Computed values

Ge dangling bond back-bonded to three Ge atoms near the HfO2/Ge(001) interface, 0.7 Å into the Ge from interface 2, the lower (001) face of Ge against HfO2, total charge 0, reaction: among the atoms of Ge• + HCl, a step that breaks Ge-Ge, Hf-O and O-H and forms Ge-H and Hf-Cl by r2SCAN+rVV10 (remark: one path at one site in one model; the end is hardly a minimum; the products have a lower arrangement; not checked against measurements) -> energy of the final state with respect to the neutral dangling bond plus free HCl 0.14 eV